## BaAg2SiS2Te2 in C2, monoclinic, (100) face, 14.2 Å thick
HSE12s results
remark: doubtful: the cells may differ in a second way, such as a distortion that only some of them made, so their differences needn't come from the stated change
valence band maximum below the vacuum level: 5.76 eV

## potassium copper telluride KCuTe in P-6m2, hexagonal, (11-20) face, 19.7 Å thick
r2SCAN+SOC results
remark: doubtful: it includes the strain energy of another functional's geometry
surface formation energy: 0.38 J/m²

## ZnSbI in Cmcm, orthorhombic, neutral antisite I on the Zn sublattice (I(Zn)), calculated in a cell of 30 atoms
HSE06+D3(BJ) results
remark: doubtful: the moment doesn't fit the electron count, so bands are partly filled on this k-mesh
calculated widest band gap in the vicinity of the Fermi level: 0.997 eV
calculated occupied-unoccupied gap: 0.000 eV
total magnetization of the cell: 0.750 μ_B
maximum local spin moment: 0.110 μ_B

## Zr4AuGa intermetallic in P4/mcc, tetragonal, neutral antisite Au on the Zr sublattice (Au(Zr)), supercell size: 24 atoms, reference: pure elements
OFR2 results
remark: doubtful: it includes the strain energy of another functional's geometry
E_f: 0.19 eV

## ordered MgZr0.5Ti0.5 in P4mm, tetragonal, (110) face, 4.2 Å thick
r2SCAN results
mean nearest-neighbour distance: 2.869 angstrom
film thickness (nucleus to nucleus): 2.134 angstrom
shortest nearest-neighbor distance: 2.674 angstrom

## B2 PdAl in Pm-3m, cubic, Hf on the Pd site (Hf(Pd)), 1 out of 16
r2SCAN results
lattice parameter a: 3.073 angstrom
average of the 8 shortest interatomic distances from the doping site: 2.764 angstrom
change in average atomic volume: 2.129 %

## Ti2VSn, (110) film, about 12 Å thick (on the ordered crystal's own axes), with Pb for the outermost Sn
PBEsol results
net magnetization: 0.11 μB/atom

## ordered In0.5Ga0.5S in P2_1/m, monoclinic, (010) face, 7.3 Å thick
HSE06 results
valence band maximum below the vacuum level: 5.58 eV

## Ga2Ge2O7 in P2_1/c, monoclinic, (010) face, 4.9 Å thick
MACE-MPA-0 (machine-learned potential) results
surface formation energy: 0.64 J/m²

## lanthanum ruthenium zinc carbide LaRu2Zn2C in P4/mmm, tetragonal, B on the C site (B(C)), 1 out of 4
PBEsol results
ΔE_sub: -0.43 eV

## Nb5Sn intermetallic in Cmmm, orthorhombic
MACE-MPA-0 (machine-learned potential) results
formation energy: -0.09 eV atom⁻¹

## Ca2Au3Zn6 intermetallic in P31m, trigonal, neutral antisite Ca on the Zn sublattice (Ca(Zn)) (8-fold site), calculated in a cell of 33 atoms
r2SCAN results
electronic density of states near the Fermi level (within about 0.4 eV): 0.384 states/eV per atom